crystal, symmetry, theory, magnetic moment per atom [Bohr magnetons per atom]
CuTiGe, "P6̄2m, hexagonal", r2SCAN meta-GGA, 0.00